Computed values

According to DFT (r2SCAN), orthorhombic Ir2NbTi3 (Cmmm, no. 65) has a bulk modulus B_0 of 208 GPa.
According to DFT (r2SCAN), tetragonal GeTaY (P4/nmm, no. 129) has a bulk modulus B_0 of 112 GPa.